Simulation summary

[vdW-DF-cx] Al4PN2Sb [P3m1] (remark: doubtful: it includes the strain energy of another functional's geometry): energy of formation = -0.6 eV/atom